Cd3P2S2Sn in P4/mmm by r2SCAN+rVV10 → calculated VBM–CBM gap 0.00 eV